According to SevenNet-l3i5 (machine-learned potential), orthorhombic InCuSn₂ in Pmma (remark: without LO-TO splitting) has a highest Γ-point phonon frequency of 180 1/cm.
At the WC level, Fe4Ni in Fmmm (+2% biaxial strain in the (001) plane, other dimensions held) shows a density of states N(E) averaged over approximately EF ± 0.2 eV of 0.998 states/eV per atom, a near-EF spin polarization of -15.93 % and a maximum local spin moment of 2.555 μB.
According to DFT-LDA, tetragonal AuZnH₂ in P4/mmm has a calculated bandgap of 0.00 eV.
At the rev-vdW-DF2 level, tetragonal ordered PbS₀.₅Se₀.₅ in P4/mmm shows a ρ of 7.802 g/cm3, an average nearest-neighbor distance of 3.034 Å, a lattice parameter a of 4.293 Å, a cell length c of 6.067 Å and a minimum pair distance r_min around Pb sites of 3.034 Å.